DFT results

DFT-PBEsol run on monoclinic Cd8TeSe4S3 in Cm finished: electron effective mass m* = 0.07 m_e
DFT-r2SCAN run on Cs6TeSO8F2 in F-43m finished: electron effective mass m* = 0.88 m_e
HSE06+D3 run on monoclinic W2S3Te in P2/m finished: electron effective mass m* = 0.52 m_e
HISS run on monoclinic MnPdO4 in C2/m, free-standing 2D crystal, 1 layer (remark: not the ground state) finished: electron effective mass m* = 0.72 m_e